Simulation summary

We ran RPBE on Mo_5 on clean NiAl(110) (most stable configuration found, no reaction with the surface) (remark: the same calculation in r2SCAN+rVV10 missed its lab check) and found that its reaction energy for cluster(N) → cluster(N−1) + isolated adatom, all adsorbed is 1.15 eV.
We ran RPBE on Pd5 cluster on Rh(111) (most stable configuration found, no reaction with the surface) (remark: the same calculation in r2SCAN+rVV10 missed its lab check; a larger cell may hold a lower, longer shape) and found that its reaction energy for cluster(N) → cluster(N−1) + isolated adatom, all adsorbed is 0.44 eV.